- high-temperature clinoenstatite (MgO₃Si) (space group C2/c), Co_Mg defect, site 4e at 0 0.1 0.25, in the growth that favours it most: r2SCAN with HSE06 band edges (remark: further charges may be stable) formation energy at the VBM for charge state +2 -1.54 eV, formation energy at the VBM for charge state +1 -1.48 eV, formation energy at the VBM for charge state 0 0.48 eV, formation energy at the VBM for charge state -1 6.15 eV
- ZrVSi (space group P4/nmm), (001) surface, ending in Zr over Si: r2SCAN on-site magnetic moment μ of the outermost V atoms 0.00 μB
- NiO (space group Fm-3m), (100) surface, ending in NiO over NiO: r2SCAN+U energy of the lowest unoccupied surface state below the CBM 0.49 eV, isotropic part of the surface stress tensor (positive for tension) 3.6 N/m
- BaGeO₉Si₃ (space group P6̄c2), Hᵢ defect, in the growth that favours it most: r2SCAN with HSE06 band edges formation energy (EF = Eg/2) 1.22 eV
- O₈SnTe₃ (space group Ia3̄), C_O defect, site 16c at 0.17 0.17 0.17: r2SCAN with HSE06 band edges (remark: further charges may be stable) FWHM at 300 K of the luminescence from hole capture by a centre of charge -2 0.64 eV
- 2H-SZn, Sᵢ defect, in the growth that favours it most: r2SCAN with HSE06 band edges formation energy (EF = Eg/2) 2.24 eV
- HfO₄Zr (space group Pc), V_Zr defect, an ordered alloy: HSE06 (remark: v_Zr can rearrange into a lower defect; shallow levels aren't counted) lower limit of the stable charge-state range -4 e
- rutile-type IrO₂ (100), O-terminated, with Ir beneath: r2SCAN outward relaxation of surface O atoms relative to the slab center 0.06 Å